Simulation summary

AlGeSe3 in P-31m was studied in r²SCAN+rVV10, where its volume equals 23.5 Å³ per atom.